Calculated properties

CuZr2N2Se2 (P2/m), (001) surface by GGA-PBEsol => γ$_{surf}$ 0.22 J m⁻²
F$_{3}$LaMg$_{2}$O$_{3}$Sr (100) (Pmc2$_{1}$, no. 26) by r²SCAN (remark: may be polar) => γ$_{surf}$ 1.65 J m⁻²